When hexagonal HoH3O3(0001) (3.5 Å thick layer) is calculated with PBEsol+SOC, the calculated Eg is 0.39 eV. When monoclinic Ge2Bi2Se5 in Cm, No. 8 is calculated with HSEsol, the calculated Eg is 0.59 eV. We ran N12-SX on orthorhombic CdHg2S2Se(010) in Cmc2_1, No. 36 (3.6 Å thick layer) and found that its valence band maximum below the vacuum level is 5.76 eV. When the (101) surface of CaWO4 in I41/a (14.2 Å film) is calculated with WC, the E_vac − E_CBM is 2.08 eV.